- wolframite-type NbScO4 [P2/c], Hf-on-Sc substitution, 1 out of 4: BLYP (remark: doubtful: it includes the strain energy of another functional's geometry) ΔE_sub 1.07 eV
- cinnabar (HgS), Cr-on-Hg substitution, 1 out of 12: PET-OMat-S (machine-learned potential) (remark: doubtful: it includes the strain energy of another functional's geometry) ΔE_sub 0.08 eV
- Cu4HfSc5 [P4/mmm], Zr-on-Hf substitution, 1 out of 4: DFT-r2SCAN ΔE_sub -0.11 eV
- rhombohedral Bi [R-3m], Sn substituting for Bi, 1 in 32: PET-MAD-S 1.6 (machine-learned potential) ΔE_sub 0.28 eV
- Al8MgSr3 [R3m], Sn-on-Al substitution (site 2 of 4), 1 out of 32: OFR2 (remark: doubtful: it includes the strain energy of another functional's geometry) ΔE_sub -0.40 eV
- PtSTe [Pm], Sb-on-Te substitution (site 1 of 4), 1 out of 8: PET-MAD-S 1.6 (machine-learned potential) (remark: doubtful: it includes the strain energy of another functional's geometry) ΔE_sub -0.02 eV
- Zn6W [Fm-3m], Ta-on-W substitution, 1 out of 4: AM05 (remark: doubtful: it includes the strain energy of another functional's geometry) ΔE_sub 0.45 eV
- LaLuSc2O6 [Imm2], N substituting for O (site 3 of 3), 1 in 18: DFT-r2SCAN ΔE_sub 5.58 eV
- YZrZn [Cmcm], Sc substituting for Zr, 1 in 12: vdW-DF-cx (remark: doubtful: it includes the strain energy of another functional's geometry) ΔE_sub -0.20 eV
- BiSr3O6 [R-3], Sn-on-Bi substitution (site 2 of 2), 1 out of 4: DFT-r2SCAN ΔE_sub -0.34 eV
- 1T-HfTe2 [P-3m1], W-on-Hf substitution, 1 out of 9: r2SCAN+rVV10 (remark: doubtful) ΔE_sub 3.97 eV
- InAuPt6 [P4/mmm], Ag-on-Pt substitution (next to 4 Au and 8 Pt), 1 out of 24: WC (remark: doubtful: it includes the strain energy of another functional's geometry) ΔE_sub 0.17 eV
- Al5InAs5Sb [Pm], S-on-As substitution (site 2 of 5), 1 out of 20: DFT-r2SCAN ΔE_sub 0.38 eV
- ZnY2GeN4 [Pm], As-on-N substitution (next to 2 Ge), 1 out of 16: DFT (LDA) (remark: doubtful: it includes the strain energy of another functional's geometry) ΔE_sub -0.89 eV
- tetradymite-type Sb2SeTe2 [R-3m], Y-on-Sb substitution, 1 out of 14: rVV10 ΔE_sub -3.47 eV
- Cr [Im-3m], substitutional Y atom, 1 out of 32: DFT-PBEsol ΔE_sub 3.49 eV
- InCuTe2 [I-42d], Zr-on-Cu substitution, 1 out of 8: DFT-HSE06 (remark: doubtful: it includes the strain energy of another functional's geometry) ΔE_sub 1.50 eV
- BiAgSrSe3 [P21/m], Sn-on-Bi substitution, 1 out of 4: PET-OMat-S (machine-learned potential) ΔE_sub 0.23 eV
- Ag6AuPd [P-6m2], Zn-on-Au substitution, 1 out of 6: DFT-r2SCAN ΔE_sub 0.14 eV
- Cd3MgSeTe3 [Amm2], Cl-on-Se substitution, 1 out of 4: PET-OMAD-S (machine-learned potential) ΔE_sub 0.00 eV
- Sn3SeTe2 [P-3m1], S substituting for Se, 1 in 4: MS-PBEl (remark: doubtful: the cells may differ in a second way, such as a distortion that only some of them made, so their differences needn't come from the stated change) ΔE_sub 0.12 eV
- Zn2IrMg2 [C2/c], Au-on-Zn substitution, 1 out of 12: DFT-HSE06 (remark: doubtful: it includes the strain energy of another functional's geometry) ΔE_sub -0.30 eV
- AlGa3As2Sb2 [Pm], Zn-on-Ga substitution (site 3 of 3), 1 out of 12: DFT-HSE06 (remark: doubtful: it includes the strain energy of another functional's geometry) ΔE_sub 0.71 eV
- Bi4Si3O12 [I-43d], vanadium-on-Si substitution, 1 out of 6: BEEF-vdW ΔE_sub 1.65 eV